With HSE06 hybrid DFT, we obtain for the N_O defect in wurtzite ZnO in P6_3mc, hexagonal (charge +1, spin 1, about C1 symmetry, nucleus: Zn with 3 O at 1.93 to 1.96 Å and 1 N at 2.01 Å, 2.01 Å from the atom with the most spin, mean of 2 alike) (remark: this charge is never the stable one; the isotropic part lacks core polarization) an a_iso(⁶⁷Zn) of -18.1 MHz and a Zn-67 anisotropic HFCC A_dip (A∥ = A_iso + 2A_dip) of 2.37 MHz.
Calculations on the Hf_In-V_In associate in InGaZnO4 in P2/m, monoclinic (Ga and Zn ordered in rows, charge -1, spin 1/2, on the In site with 6 O at a mean 2.19 Å and the In site with 6 O at a mean 2.19 Å, about C1 symmetry, nucleus: Zn with 5 O at 1.97 to 2.20 Å, 2.02 Å from the atom with the most spin) with PBEsol on HSE06 geometries (remark: the isotropic part lacks core polarization) yield an a_iso(⁶⁷Zn) of -23.4 MHz and a Zn-67 anisotropic HFCC A_dip (A∥ = A_iso + 2A_dip) of 5.95 MHz.